Formula	Space group	Functional	Result	expt.
Fe₄BiAg₃O₁₂	Im-3, No. 204	DFT (r2SCAN)	largest atomic magnetic moment 3.77 μB; μ0M 0.00 T; energetic preference for ferromagnetism over the lowest-lying alternative ordering -68 meV per magnetic atom	-
Fe₄Bi₆O₁₅	P1, No. 1	r²SCAN+U	calculated energy gap 2.39 eV	-
MnTe	F-43m	DFT (r2SCAN)	mass density 4.83 g/cm³; E_compound − E_competing phases 21 meV per atom; atomisation energy per atom 3.34 eV per atom	MnTe (P63/mmc): cohesive energy 585 kJ/mol (heats of formation); MnTe (hexagonal, P63/mmc): density 6 g/cm³ (298 K)
Co₂MnB₄	Immm, No. 71	DFT (r2SCAN)	energy gain ΔE of the spin-spiral (SS) state vs. the lowest collinear state 0.0 meV per magnetic atom; twist rate of the spin spiral 0 ° per nm; deviation from collinearity of the nearest mutually rotated spins in the spin spiral 0.00 deg	-
In₆O₁₀	P2₁/c, No. 14	DFT (r2SCAN)	ΔEf -1.61 eV per atom	-
Au₂Co₂Se₅	Pm, No. 6	r²SCAN+rVV10	ΔEf -0.23 eV per atom	-
YbGeN2	I-42d	r²SCAN+rVV10	atomic volume 13.0 Å3/atom	-
ClO₂F	P2₁2₁2₁, No. 19	DFT (r2SCAN)	compression modulus 7 GPa	-
GeBN₂Cl	P2₁, No. 4	r²SCAN+rVV10	magnetic moment 0.00 μ_B/atom	-
N₃O₁₆Zr₄P₂HF₁₀	P1, No. 1	DFT (r2SCAN)	elastic shear modulus 15 GPa; E-modulus 37 GPa	-
Rb3Li2I5	Pnma	hybrid DFT (HSE06)	calculated smallest valence-to-conduction band separation at the same k-point 4.45 eV; calculated E_gap with SO coupling 4.21 eV	-
In₂FeTe₄	Cm, No. 8	r²SCAN+rVV10	μ₀M (noncollinearity allowed) 0.01 T; ΔE = E(FM) − E(lowest order, noncollinear included) 134 meV per magnetic atom	-